Simulation summary

Task: estimate the PBEsol on HSE06 bands with spin–orbit coupling result for p-type conduction in InCd2AgS4 in I-42m.
Answer: highest phonon energy 41 meV

Task: estimate the r2SCAN meta-GGA result for beta-ZrSi in Cmcm.
Answer: highest phonon energy 52 meV

Task: estimate the r2SCAN meta-GGA result for Ti2ZrN in Cmmm.
Answer: highest phonon energy 78 meV

Task: estimate the r2SCAN meta-GGA result for Rh3Y2La2 in I213.
Answer: highest phonon energy 22 meV

Q: What does r2SCAN meta-GGA give for A15 AuZr3 in Pm-3n?
A: The highest phonon energy is 29 meV.

Task: estimate the PBEsol with spin–orbit coupling result for In2Ir2Sr in I4/mmm.
Answer: highest phonon energy 27 meV

Task: estimate the r2SCAN meta-GGA result for Al3Ni2Y in P6/mmm.
Answer: highest phonon energy 49 meV

Task: estimate the r2SCAN meta-GGA result for Pd2BaSi2 in Cmcm.
Answer: highest phonon energy 46 meV

Task: estimate the r2SCAN meta-GGA result for CdI2-type IrTe2.
Answer: highest phonon energy 21 meV

Q: What does r2SCAN meta-GGA give for Ti6CN2 in P42/mnm?
A: The highest phonon energy is 86 meV.

Q: What does r2SCAN meta-GGA give for Bi3Sc4Se in Cmmm?
A: The highest phonon energy is 30 meV.

Q: What does r2SCAN meta-GGA give for Ni5Al3 in Cmmm?
A: The highest phonon energy is 52 meV.

Q: What does PBEsol with spin–orbit coupling give for Ga5PtSc3 in P-62m?
A: The highest phonon energy is 32 meV.

Q: What does r2SCAN meta-GGA give for RhPdO2 delafossite?
A: The highest phonon energy is 85 meV.

Task: estimate the r2SCAN meta-GGA result for NiTbC2 in Amm2.
Answer: highest phonon energy 170 meV

Q: What does r2SCAN meta-GGA give for Nb2Te in P4/nmm?
A: The highest phonon energy is 30 meV.